rev-vdW-DF2//r²SCAN+rVV10 predicts that the reaction Si3H8(g) → SiH(SiH3)2* + H* (dissociative adsorption) at the two atoms of the upper terrace's last dimer (bare Si and bare Si) on clean Si(001)-(2×1) terraces separated by rebonded SB steps (cell cross-section 4.73 nm² parallel to the surface) (remark: r2SCAN+rVV10 missed its lab check on barriers; the steps were kept buckled, though a level form with spins is lower in some methods) has a forward reaction barrier from the adsorbed state of 0.50 eV, an ETS relative to separated reactants of -0.32 eV, an activation energy for the back reaction of 1.95 eV and an overall activation energy, largest rise from any state to a later one of 0.50 eV.